Simulation summary

Task: estimate the r²SCAN result for tetragonal InRh4Sr2Sb3 (P-4m2).
Answer: N(E_F) 0.60 per eV per atom

Task: estimate the r²SCAN result for orthorhombic ZnMgSr3 (Cmcm).
Answer: N(E_F) 0.80 per eV per atom

Q: What does r²SCAN give for orthorhombic In3Mg2Sr3 (Cmcm)?
A: The N(E_F) is 0.69 per eV per atom.

Task: estimate the r²SCAN result for tetragonal Cu2ScLa (P4/mmm).
Answer: N(E_F) 0.75 per eV per atom

Q: What does r²SCAN give for LaNi6Ga4 (P-6m2)?
A: The N(E_F) is 0.62 per eV per atom.

Q: What does r²SCAN give for Ti2V2In (I4/mmm)?
A: The N(E_F) is 0.87 per eV per atom.

Q: What does r²SCAN give for tetragonal Zn2Pd3Fe (P4/mmm)?
A: The N(E_F) is 0.45 per eV per atom.

Q: What does r²SCAN give for ZrFe6Ge4 (R-3m)?
A: The N(E_F) is 0.35 per eV per atom.

Task: estimate the r²SCAN result for tetragonal Ga2InZr (P4/mmm).
Answer: N(E_F) 0.40 per eV per atom

Task: estimate the r²SCAN result for monoclinic CuPt2Rh2 (C2/m).
Answer: N(E_F) 1.22 per eV per atom

Q: What does r2SCAN+rVV10 give for Ca3PdSn3Bi2 (P-62m)?
A: The N(E_F) is 0.42 per eV per atom.

Q: What does r²SCAN give for orthorhombic In4NiCa (Cmcm)?
A: The N(E_F) is 0.33 per eV per atom.